{"compound": "O3Tb2", "space_group": "P-3m1, #164", "system": "+2% equibiaxial strain in (0001), other strain components zero", "method": "DFT-PBEsol", "remark": "doubtful: the cells may be in different spin or electronic states, so their differences needn't come from the stated change", "electronic density of states near the Fermi level (within about 0.2 eV) [states/eV per atom]": 2.471, "strain-induced change in total energy [meV/atom]": 8.203}